Calculated properties

1. Mo2SeTe3 (Cm), two-dimensional crystal, 2-layer: HISS calculated VBM–CBM gap 1.29 eV
2. RuHfSi (Pnma), (1 0 0)-oriented surface, 12.7 Å thick film: HSE06 hybrid DFT calculated VBM–CBM gap 0.00 eV
3. Ti3Ir2CuGaAl2 (Amm2), (010) surface, 12.4 Å film: r2SCAN meta-GGA calculated VBM–CBM gap 0.00 eV
4. ZnCuY (P-62m): vdW-DF2 calculated VBM–CBM gap 0.00 eV